Computed values

| Compound | Symmetry | Theory | Remark | Energy of mixing from TaGa3 and TaAg3 in the I4/mmm structure [meV/atom] |
|---|---|---|---|---|
| Ta2GaAg5 | P-4m2 | PBE | doubtful: the cell and its end members may not have kept one structure | 16.89 |